Simulation summary

At the rev-vdW-DF2//r2SCAN+rVV10 level, the reaction Y* + 3 F* + 3 HNMe2(g) → Y vacancy + Y(NMe2)3(g) + 3 HF(g) at a top Y atom (originally bonded to 8 F) on (010) YF<sub>3</sub> surface (surface unit cell of 1.66 nm²) (remark: r2SCAN+rVV10 missed its lab check on which materials etch) shows an overall reaction energy per removed atom of 9.84 eV.

At the r2SCAN+rVV10 level, the reaction Hf* + 4 F* + 3 CH3SH(g) → Hf vacancy + HfF(SCH3)3(g) + 3 HF(g) at a top Hf atom (originally bonded to 6 F) on (100) HfF<sub>4</sub> surface (surface unit cell of 1.52 nm²) (remark: this method missed its lab check on which materials etch) shows an overall reaction energy per removed atom of 6.36 eV.

At the rev-vdW-DF2//r2SCAN+rVV10 level, the etch reaction ZnF2(s) + CH4(g) → ZnF(CH3)(g) + HF(g) of bulk ZnF2 [P42/mnm] (remark: only r2SCAN+rVV10 has a lab check's verdict) shows an overall reaction energy per removed atom of 2.72 eV.

At the rev-vdW-DF2//r2SCAN+rVV10 level, the etch reaction Ir(s) + 2 HCl(g) + PMe3(g) → IrCl2(PMe3)(g) + H2(g) of Ir(s) [Fm-3m] (remark: only r2SCAN+rVV10 has a lab check's verdict) shows an overall reaction energy per removed atom of 0.86 eV.

At the rev-vdW-DF2//r2SCAN+rVV10 level, the reaction Hf* + 4 F* + 3 HI(g) → Hf vacancy + HfFI3(g) + 3 HF(g) at a top Hf atom (originally bonded to 6 F) on HfF4(100) (1.52 nm² cell) (remark: r2SCAN+rVV10 missed its lab check on which materials etch) shows an overall reaction energy per removed atom of 3.78 eV.

According to ωB97M-V//r2SCAN+rVV10, the reaction Hf* + 4 F* + 2 CH3CN(g) → Hf vacancy + HfF4(CH3CN)2(g) at a top Hf atom (originally bonded to already come out onto the surface, 6.3 Å from its site, and has 6 F) on F-terminated m-HfO<sub>2</sub>(-111) (18.3 F nm⁻²) (1.31 nm² supercell with the surface rebuilt) (remark: not checked against measurements; the surface has many rebuilt forms, and lower ones may exist; the surface is metastable, as it has a lower form) has an overall reaction energy per removed atom of 1.59 eV.

At the RPBE//r2SCAN+rVV10 level, the reaction Ga* + 3 F* + 2 NH3(g) → Ga vacancy + GaF3(NH3)2(g) at a top Ga atom (originally bonded to 3 F and 2 O) on fluorinated β-Ga<sub>2</sub>O<sub>3</sub> (010) surface with an F coverage of 11.6 nm⁻² (surface unit cell of 1.37 nm²) (remark: not checked against measurements; the surface is metastable, as it has a lower form) shows an overall reaction energy per removed atom of 0.29 eV.

According to HSE06-D3(BJ)//r2SCAN+rVV10, the reaction Zn* + 2 F* + HCOOH(g) → Zn vacancy + ZnF(HCOO)(g) + HF(g) at a top Zn atom (originally bonded to 4 F and 1 O) on fluorinated hexagonal wurtzite (P6_3mc) ZnO(10-10) with 11.9 F/nm² (surface unit cell of 1.34 nm²) (remark: r2SCAN+rVV10 missed its lab check on which materials etch; the surface is metastable, as it has a lower form) has an overall reaction energy per removed atom of 2.41 eV.

At the HSE06-D3(BJ)//r2SCAN+rVV10 level, the etch reaction CoCl2(s) + Hacac(g) → CoCl(acac)(g) + HCl(g) of CoCl<sub>2</sub> (bulk) [R-3m] (remark: only r2SCAN+rVV10 has a lab check's verdict) shows an overall reaction energy per removed atom of 2.04 eV.

At the r2SCAN+rVV10 level, the reaction Al* + 3 F* + 2 Sn(acac)2(g) → Al vacancy + AlF(acac)2(g) + 2 SnF(acac)(g) at a top Al atom (originally bonded to 5 F) on (11-20)-oriented α-AlF<sub>3</sub> (surface unit cell of 1.39 nm²) (remark: this method missed its lab check on which materials etch) shows an overall reaction energy per removed atom of 2.71 eV.

At the r2SCAN+rVV10 level, the reaction La* + 3 Cl* + CH3COOH(g) → La vacancy + LaCl2(CH3COO)(g) + HCl(g) at a top La atom (originally bonded to 8 Cl) on (10-10) LaCl<sub>3</sub> surface (surface unit cell of 1.96 nm²) (remark: this method missed its lab check on which materials etch) shows an overall reaction energy per removed atom of 4.63 eV.

At the rev-vdW-DF2//r2SCAN+rVV10 level, the etch reaction CuCl2(s) + 2 C2H6(g) → Cu(C2H5)2(g) + 2 HCl(g) of bulk CuCl2 [C2/m] (remark: only r2SCAN+rVV10 has a lab check's verdict) shows an overall reaction energy per removed atom of 4.38 eV.

At the ωB97M-V//r2SCAN+rVV10 level, the reaction Sn* + 4 F* + 2 HCl(g) → Sn vacancy + SnF2Cl2(g) + 2 HF(g) at a top Sn atom (originally bonded to 6 F) on SnF4(001) (1.65 nm² cell) (remark: r2SCAN+rVV10 missed its lab check on which materials etch) shows an overall reaction energy per removed atom of 3.45 eV.

According to RPBE//r2SCAN+rVV10, the reaction Ga* + 3 F* + Al(CH3)3(g) → Ga vacancy + GaF2(CH3)(g) + AlF(CH3)2(g) at a top Ga atom (originally bonded to 6 F) on GaF<sub>3</sub>(01-12) (6-fold coordinated site) (surface unit cell of 2.01 nm²) (remark: r2SCAN+rVV10 missed its lab check on which materials etch) has an overall reaction energy per removed atom of 0.49 eV.

According to RPBE//r2SCAN+rVV10, the reaction Mg* + 2 F* + 2 Hhfac(g) → Mg vacancy + Mg(hfac)2(g) + 2 HF(g) at a top Mg atom (originally bonded to 5 F) on (110) MgF<sub>2</sub> surface (surface unit cell of 1.58 nm²) (remark: r2SCAN+rVV10 missed its lab check on which materials etch) has an overall reaction energy per removed atom of 2.89 eV.

At the ωB97M-V//r2SCAN+rVV10 level, the reaction In* + 3 F* + 3 Zn(C2H5)2(g) → In vacancy + In(C2H5)3(g) + 3 ZnF(C2H5)(g) at a top In atom (originally bonded to 3 O and 3 F) on F-covered bixbyite In<sub>2</sub>O<sub>3</sub>(111) with 3.4 F atoms per nm² (surface unit cell of 1.78 nm²) (remark: r2SCAN+rVV10 missed its lab check on which materials etch) shows an overall reaction energy per removed atom of 5.59 eV.

According to ωB97M-V//r2SCAN+rVV10, the etch reaction MgCl2(s) + H(Me2amd)(g) → MgCl(Me2amd)(g) + HCl(g) (Me2amd = N,N'-dimethylacetamidinate) of MgCl<sub>2</sub> (bulk) [R-3m] (remark: only r2SCAN+rVV10 has a lab check's verdict) has an overall reaction energy per removed atom of 2.83 eV.

According to HSE06-D3(BJ)//r2SCAN+rVV10, the etch reaction LiF(s) + pyridine(g) → LiF(py)(g) (py = pyridine) of bulk LiF [Fm-3m] (remark: only r2SCAN+rVV10 has a lab check's verdict) has an overall reaction energy per removed atom of 2.14 eV.

At the HSE06-D3(BJ)//r2SCAN+rVV10 level, the reaction Al* + 3 F* + Zn(C2H5)2(g) → Al vacancy + AlF2(C2H5)(g) + ZnF(C2H5)(g) at a top Al atom (originally bonded to 2 O and 2 F) on amorphous Al2O3 with 7.2 F per nm² (1.11 nm² cell) (remark: r2SCAN+rVV10 missed its lab check on which materials etch; one patch of a glass that a learned potential made; the surface is metastable, as it has a lower form) shows an overall reaction energy per removed atom of 3.73 eV.

At the r2SCAN+rVV10 level, the reaction Zr* + 4 F* + C2H6(g) → Zr vacancy + ZrF3(C2H5)(g) + HF(g) at a top Zr atom (originally bonded to 6 F) on β-ZrF4(-111) (1.80 nm² cell) (remark: this method missed its lab check on which materials etch) shows an overall reaction energy per removed atom of 5.18 eV.

At the r2SCAN+rVV10 level, the etch reaction PdCl2(s) + 2 NH3(g) → PdCl2(NH3)2(g) of PdCl<sub>2</sub> (bulk) [Pnnm] shows an overall reaction energy per removed atom of -0.80 eV.

According to HSE06-D3(BJ)//r2SCAN+rVV10, the etch reaction ZnCl2(s) + H(Me2amd)(g) → ZnCl(Me2amd)(g) + HCl(g) (Me2amd = N,N'-dimethylacetamidinate) of ZnCl<sub>2</sub> (bulk) [Pna21] (remark: only r2SCAN+rVV10 has a lab check's verdict) has an overall reaction energy per removed atom of 2.12 eV.

At the RPBE//r2SCAN+rVV10 level, the reaction Ni* + 2 Cl* + H(Me2amd)(g) → Ni vacancy + NiCl(Me2amd)(g) + HCl(g) (Me2amd = N,N'-dimethylacetamidinate) at a top Ni atom (originally bonded to 5 Cl) on (10-14) NiCl<sub>2</sub> surface (surface unit cell of 1.44 nm²) (remark: r2SCAN+rVV10 missed its lab check on which materials etch) shows an overall reaction energy per removed atom of 1.62 eV.

According to r2SCAN+rVV10, the etch reaction ScF3(s) + 3 HBr(g) → ScBr3(g) + 3 HF(g) of ScF<sub>3</sub> (bulk) [Pm-3m] has an overall reaction energy per removed atom of 4.05 eV.